Be₂NbSi₂Y (space group #164); WC (remark: doubtful: it includes the strain energy of another functional's geometry); formation energy: -0.59 eV per atom
NiPtSi₂ (space group #31); DFT-PBE; density of states within about 0.4 eV of the Fermi level: 0.272 states/eV per atom
PtS2, sheet, two layers, parallel, S over S; PBE+D3(BJ); lattice constant a: 3.537 Å; mean distance to the nearest neighbour: 2.389 Å; height between the outermost atoms: 8.454 Å; spacing of the two layers' centres: 5.973 Å
ordered In₀.₅Ga₀.₂₅Al₀.₂₅Sb₀.₅As₀.₅ (space group #1), superlattice, 2/2 stacking; PET-OMat-S (machine-learned potential); shear modulus (Hill average): 25.80 GPa; Young's modulus (Hill average): 65.19 GPa
ordered AlSb₀.₅As₀.₅ (space group #25), superlattice, 3/3 stacking; PET-MAD-S 1.6 (machine-learned potential); formation energy: -0.41 eV per atom
Pt2NiPdSi2 (space group P-4m2), 2 + 2 superlattice; DFT-PBEsol; formation energy: -0.65 eV per atom
tetragonal As₂BaNi₂; MACE-MPA-0 (machine-learned potential); formation energy: -0.65 eV per atom
KLaTi2O6 (space group Pmm2); optB88-vdW; volume: 12.1 Å³ per atom